α-quartz silica in P3221, trigonal, scandium on the silicon site (Sc(Si)), charge 0, spin 1/2, about C1 symmetry, nucleus: O with 1 Si at 1.67 Å and 1 Sc at 2.11 Å, with the most spin by HSE06 (remark: HSE06, which gave the structure, may spread the hole too far) -> a_iso(¹⁷O) -43.6 MHz, b(¹⁷O) in A∥ = a + 2b -123 MHz, e²qQ/h for ¹⁷O -13.7 MHz, asymmetry of the EFG tensor 0.49, N↑ − N↓ in the atom's Voronoi cell 0.818 electrons, s contribution to the site's PAW-sphere spin magnetisation 0.011 electrons